Simulation summary

Crystal; Symmetry; Case; Functional; Incompressibility [GPa]; experiment
Ni4TiAl3; Im-3m; on the lattice of Ni4Al3Sn; PBEsol; 144; -
InBP2; P-4m2; -; PET-OMat-S (machine-learned potential); 93; -
InNbC2; P63mc; -; PET-OMAD-S (machine-learned potential); 143; -
RhAl₃ intermetallic; #221; -; PET-MAD-S 1.6 (machine-learned potential); 134; -
fcc Pd; -; -; PBEsol; 204; bulk modulus 195 GPa
WCrO₆ (tungsten chromium oxide); #123; -; MACE-MPA-0 (machine-learned potential); 136; -
SnGe; F-43m; -; SevenNet-l3i5 (machine-learned potential); 55; -
V₆AlSiC₄; #187; -; PET-OMat-S (machine-learned potential); 199; -